DFT results

Formula & System & Functional & Remark & Result \\
\hline
amorphous In-Ga mixed oxide with a molar In-to-Ga ratio of 1:5 & O atom (bonded to 1 In and 2 Ga at 1.81 to 2.38 Å), pristine, quenched model 3 & r2SCAN with semicore states & such values missed their lab check; a learned potential made the glass & ¹⁷O quadrupolar coupling constant C_Q 5.27 MHz \\
amorphous In-Ga-Zn oxide (In:Ga:Zn = 10:1:1) & O atom (bonded to 4 In; 3.47 Å from the defect) at interstitial H (charge +1; as a hydroxyl; nearest metals In at 2.7 Å, In at 2.7 Å, In at 2.7 Å, In at 3.2 Å and In at 3.2 Å) & r2SCAN & such values missed their lab check; a learned potential made the glass; the structure isn't a minimum in HSE06 & ¹⁷O quadrupolar coupling constant C_Q 2.06 MHz; quadrupolar asymmetry parameter η$_{Q}$ 0.18 \\
amorphous Ga-Zn oxide (Ga:Zn = 2:1) & O atom (bonded to 2 Ga and 1 Zn at 1.81 to 1.98 Å), defect-free, quenched sample 4 & LAK on r2SCAN geometries & such values missed their lab check; a learned potential made the glass & ¹⁷O quadrupolar coupling constant C_Q 4.75 MHz \\
amorphous In-Ga mixed oxide with a molar In-to-Ga ratio of 1:2 & O atom (bonded to 1 In and 2 Ga; 3.50 Å from the defect) at interstitial H (charge +1; as a hydroxyl; nearest metals Ga at 2.5 Å, In at 2.9 Å, In at 2.9 Å, Ga at 3.0 Å and Ga at 3.2 Å) & LAK on r2SCAN geometries & such values missed their lab check; a learned potential made the glass; the structure isn't a minimum in HSE06 & ¹⁷O quadrupolar coupling constant C_Q 4.52 MHz \\
In-Ga-Zn oxide (amorphous, 1:1:2 metal atomic ratio) & O atom (bonded to 1 In, 1 Ga and 1 Zn; 3.48 Å from the defect) at an O vacancy holding one H (charge -1; as H on metal; the missing O was bonded to 2 Ga and 1 Zn; nearest metals Ga at 1.5 Å, Ga at 1.7 Å, Zn at 2.1 Å, Zn at 3.2 Å and Zn at 3.4 Å) & LAK on r2SCAN geometries & such values missed their lab check; a learned potential made the glass; metals trap two of the electrons, and in HSE06 such forms are almost never as stable as charge +1 & ¹⁷O quadrupolar coupling constant C_Q 4.11 MHz \\
amorphous In-Ga mixed oxide with a molar In-to-Ga ratio of 2:1 & O atom (bonded to 1 In and 2 Ga; 3.28 Å from the defect) at an O vacancy holding one H (charge -1; as H on metal; the missing O was bonded to 2 In and 2 Ga; nearest metals In at 1.9 Å, Ga at 2.1 Å, In at 2.2 Å, Ga at 2.3 Å and Ga at 3.4 Å) & LAK on r2SCAN geometries & such values missed their lab check; a learned potential made the glass; it may ionize in a larger cell; metals trap two of the electrons, and in HSE06 such forms are almost never as stable as charge +1; includes a lasting rearrangement of the glass & ¹⁷O quadrupolar coupling constant C_Q 3.16 MHz \\
amorphous In-Zn mixed oxide with a molar In-to-Zn ratio of 2:1 & O atom (bonded to 3 In at 2.08 to 2.16 Å), pristine, quenched model 4 & r2SCAN with semicore states & such values missed their lab check; a learned potential made the glass & ¹⁷O quadrupolar coupling constant C_Q 5.08 MHz \\
In-Ga-Zn oxide (amorphous, 1:3:6 metal atomic ratio) & O atom (bonded to 1 Ga and 3 Zn at 1.87 to 2.04 Å), pristine, quenched model 7 & LAK on r2SCAN geometries & such values missed their lab check; a learned potential made the glass & ¹⁷O quadrupolar coupling constant C_Q -3.06 MHz \\
amorphous Ga-Zn mixed oxide with a molar Ga-to-Zn ratio of 1:2 & O atom (bonded to 1 Ga and 2 Zn; 3.84 Å from the defect) at interstitial H (charge -1; as H on metal; nearest metals Ga at 1.6 Å, Zn at 2.9 Å, Zn at 3.1 Å, Ga at 3.2 Å and Zn at 3.4 Å) & LAK on r2SCAN geometries & such values missed their lab check; a learned potential made the glass; usually not the lowest form at this charge & ¹⁷O quadrupolar coupling constant C_Q 3.95 MHz \\
In-Ga-Zn oxide (amorphous, 4:1:1 metal atomic ratio) & O atom (bonded to 2 In and 1 Ga at 1.85 to 2.16 Å), pristine, quenched model 6 & r2SCAN with semicore states & such values missed their lab check; a learned potential made the glass & ¹⁷O quadrupolar coupling constant C_Q 4.95 MHz \\
amorphous Ga-Zn mixed oxide with a molar Ga-to-Zn ratio of 1:1 & O atom (bonded to 1 Ga and 2 Zn; 3.29 Å from the defect) at interstitial H (charge -1; as a hydroxyl; nearest metals Zn at 2.2 Å, Ga at 2.5 Å, Zn at 2.5 Å, Zn at 2.7 Å and Ga at 3.0 Å) & LAK on r2SCAN geometries & such values missed their lab check; a learned potential made the glass; metals trap two of the electrons & ¹⁷O quadrupolar coupling constant C_Q 4.96 MHz \\
In-Ga-Zn oxide (amorphous, 2:3:1 metal atomic ratio) & O atom (bonded to 2 In and 1 Ga; 3.48 Å from the defect) at an O vacancy (charge 0; the missing O was bonded to 2 In and 1 Ga; nearest metals Ga at 1.5 Å, In at 1.7 Å, In at 2.5 Å, Ga at 2.8 Å and Zn at 3.1 Å) & HSE06 on r2SCAN geometries & such values missed their lab check; a learned potential made the glass & ¹⁷O quadrupolar coupling constant C_Q 4.31 MHz \\
amorphous In-Ga-Zn oxide (In:Ga:Zn = 1:4:1) & O atom (bonded to 3 Ga; to 2 Ga without the defect; 2.74 Å from the defect) at an O vacancy holding one H (charge +1; as H on metal; the missing O was bonded to 3 Ga; nearest metals Ga at 1.7 Å, Ga at 1.9 Å, Ga at 2.4 Å, Ga at 3.6 Å and Ga at 3.8 Å) & LAK on r2SCAN geometries & such values missed their lab check; a learned potential made the glass & ¹⁷O quadrupolar coupling constant C_Q 4.92 MHz \\
amorphous In-Zn mixed oxide with a molar In-to-Zn ratio of 5:1 & O atom (bonded to 4 In at 2.10 to 2.26 Å), pristine, quenched model 4 & LAK on r2SCAN geometries & such values missed their lab check; a learned potential made the glass & ¹⁷O quadrupolar coupling constant C_Q 1.23 MHz \\
In-Ga-Zn oxide (amorphous, 3:1:2 metal atomic ratio) & O atom (neighbours Zn at 1.98 Å (which has 4 O), Ga at 2.01 Å (5 O), In at 2.14 Å (5 O), In at 2.37 Å (4 O); 2.31 Å from the defect) at an O vacancy with one H 4.0 Å away (charge -1; as H on metal; the missing O was bonded to 2 In and 2 Zn; the metals nearest to the vacant site are In at 1.3 Å, In at 1.7 Å, In at 2.8 Å, Zn at 3.8 Å and Ga at 3.8 Å) & HSE06 on r2SCAN geometries & such values missed their lab check; a learned potential made the glass; metals trap two of the electrons, and in HSE06 such forms are almost never as stable as charge +1 & ¹⁷O quadrupolar coupling constant C_Q -2.12 MHz; quadrupolar asymmetry parameter η$_{Q}$ 0.36 \\
amorphous In-Zn oxide (In:Zn = 1:1) & O atom (bonded to 4 In; 3.37 Å from the defect) at interstitial H (charge -1; as a hydroxyl; nearest metals In at 2.6 Å, Zn at 2.6 Å, In at 2.6 Å, In at 2.9 Å and Zn at 2.9 Å) & LAK on r2SCAN geometries & such values missed their lab check; a learned potential made the glass; metals trap two of the electrons, and in HSE06 such forms are almost never as stable as charge +1; includes a lasting rearrangement of the glass & ¹⁷O quadrupolar coupling constant C_Q 1.84 MHz \\